Calculated properties

We ran r2SCAN meta-GGA on an O atom (bonded to 4 Zn; 3.00 Å from the defect) at an O vacancy (charge 0; the missing O was bonded to 2 In, 1 Ga and 1 Zn; nearest metals In at 1.9 Å, Zn at 2.0 Å, Ga at 2.0 Å, In at 2.1 Å and Zn at 3.3 Å) in amorphous InGaZnO4 (remark: such values missed their lab check; a learned potential made the glass) and found that its C_Q (e²qQ/h) of ¹⁷O is 2.52 MHz and its asymmetry parameter η of the electric field gradient tensor is 0.87.